| crystal | case | method | remark | lowest-formation-energy charge state across the whole amorphous InGaZnO4 band gap [e] |
|---|---|---|---|---|
| near-interfacial V_O defect with one F atom added, a-SiO2 on a-InGaZnO4, model #2 | z = 0.5 Å into amorphous InGaZnO4, with z = 0 at interface 1 | HSE | one site in one model; shallow levels aren't counted | 1 |